First-principles data

orthorhombic Ca6PtAg (space group Amm2), under uniaxial strain of +1.5% in the [010] direction by PBEsol -> lowest zone-center optical phonon frequency (negative if imaginary) 56.29 cm-1
Y2NiGa (space group P4/mmm) by MACE-MPA-0 (machine-learned potential) -> lowest zone-center optical phonon frequency (negative if imaginary) 83.69 cm-1
L12 TaRh3 (space group Pm-3m) by PBEsol+SOC -> lowest zone-center optical phonon frequency (negative if imaginary) 131.5 cm-1
ScLuO3 (space group P-6m2) by r2SCAN+D3(BJ) -> lowest zone-center optical phonon frequency (negative if imaginary) 148.1 cm-1, one-third of the trace of the high-frequency dielectric tensor 3.576, direction-averaged n(0) 1.891, linear birefringence (e-ray index minus o-ray index) 0.286
hexagonal CsBeSb (space group P-6m2) by PET-OMAD-S (machine-learned potential) -> lowest zone-center optical phonon frequency (negative if imaginary) 60.11 cm-1
tetragonal CaPtSiGe2 (space group I4mm) by PBEsol -> lowest zone-center optical phonon frequency (negative if imaginary) 102.8 cm-1
orthorhombic BaAg2SiS4 (space group I222) by r2SCAN -> lowest zone-center optical phonon frequency (negative if imaginary) 33.05 cm-1
hexagonal BaRh (space group P63/mmc) by HSE03 -> lowest zone-center optical phonon frequency (negative if imaginary) 35.70 cm-1
monoclinic Y3Al2InN6 (space group C2/m), fixed Y3Sc2InN6 cell by PBEsol -> lowest zone-center optical phonon frequency (negative if imaginary) -306.1 cm-1, one-third of the trace of the high-frequency dielectric tensor 8.871, direction-averaged n(0) 2.978
rhombohedral VFe4AlSi2 (space group R-3m), biaxial ε_∥ = -0.75%, (10-10) plane by HSE06 -> lowest zone-center optical phonon frequency (negative if imaginary) 229.1 cm-1
trigonal BaSrCa2O2Se2 (space group P3m1) by HSE06 -> lowest zone-center optical phonon frequency (negative if imaginary) 52.25 cm-1
TeCl3 (space group Cm), at 6 GPa by r2SCAN+D3(BJ) -> lowest zone-center optical phonon frequency (negative if imaginary) 65.13 cm-1
BaCu2O2 (space group I41/amd) by PBEsol -> lowest zone-center optical phonon frequency (negative if imaginary) 46.03 cm-1, average lattice thermal conductivity at 300 K 2.485 W/(m K), κ_lat ⊥ c at 300 K 2.693 W/(m K), κ_L,c(300 K) 2.069 W/(m K), Tr(κ_L)/3 at 300 K with zero isotopic mass variance 2.495 W/(m K)
tetragonal TiNbMoAl (space group P4mm), under +3.6% shear between [001] and [110] by SevenNet-0 (machine-learned potential) -> lowest zone-center optical phonon frequency (negative if imaginary) 119.9 cm-1
trigonal TiTa2W3N6 (space group P3m1) by PBEsol -> lowest zone-center optical phonon frequency (negative if imaginary) 60.73 cm-1
tetragonal Ag3Co (space group I4/mmm) by PET-OMat-S (machine-learned potential) (remark: not the ground state) -> lowest zone-center optical phonon frequency (negative if imaginary) 110.2 cm-1
Zr2S (space group P63/mmc), -1.5% uniaxial strain along [0001] by LDA -> lowest zone-center optical phonon frequency (negative if imaginary) 79.08 cm-1
rhombohedral SrVO2 (space group R-3m) by CHGNet 0.3.0 (machine-learned potential) (remark: not the ground state) -> lowest zone-center optical phonon frequency (negative if imaginary) 112.3 cm-1
Cs4BeSb2 (space group R-3m) by r2SCAN -> lowest zone-center optical phonon frequency (negative if imaginary) 24.75 cm-1, average lattice thermal conductivity at 300 K 0.521 W/(m K), κ_lat ⊥ c at 300 K 0.542 W/(m K), κ_L,c(300 K) 0.480 W/(m K), Tr(κ_L)/3 at 300 K with zero isotopic mass variance 0.522 W/(m K)
Nb5Ti (space group C2/m) by r2SCAN -> lowest zone-center optical phonon frequency (negative if imaginary) 103.4 cm-1
hexagonal dinickel germanide (Ni2Ge) (space group P63/mmc), biaxial ε_∥ = -1%, (0001) plane by PBEsol -> lowest zone-center optical phonon frequency (negative if imaginary) 94.53 cm-1
Ba2ZrS2Se2 (space group I4/mmm) by r2SCAN -> lowest zone-center optical phonon frequency (negative if imaginary) 58.43 cm-1, average lattice thermal conductivity at 300 K 2.182 W/(m K), κ_lat ⊥ c at 300 K 2.592 W/(m K), κ_L,c(300 K) 1.363 W/(m K), Tr(κ_L)/3 at 300 K with zero isotopic mass variance 2.205 W/(m K)
hexagonal ditungsten nitride (W2N) (space group P63/mmc), biaxial ε_∥ = +1.6%, (0001) plane by HSE06 -> lowest zone-center optical phonon frequency (negative if imaginary) 27.16 cm-1
Pt2Si (space group Fm-3m) by r2SCAN -> lowest zone-center optical phonon frequency (negative if imaginary) 162.2 cm-1